an O vacancy with added 2 F near the interface of orthorhombic HfO2(100) on amorphous SiO2, 0.3 Å into the orthorhombic HfO2 from interface 1 / HSE06 (remark: one site in one model; not checked against measurements) / passivation energy ΔE_pass relative to gas-phase F2 (negative = exothermic), EF at midgap of orthorhombic HfO2 -7.29 eV / passivation reaction energy (negative if exothermic) from 2 HF, releasing H2 (Fermi level at mid-gap of orthorhombic HfO2) -1.48 eV